We ran binary-encounter-Bethe (BEB) theory on Hartree-Fock orbitals with an ωB97M-V threshold on gaseous SbMe2(OSiMe3) (name: dimethyl(trimethylsiloxo)antimony) (remark: this method missed its lab check) and found that its maximum total EI cross section is 23.1 Å².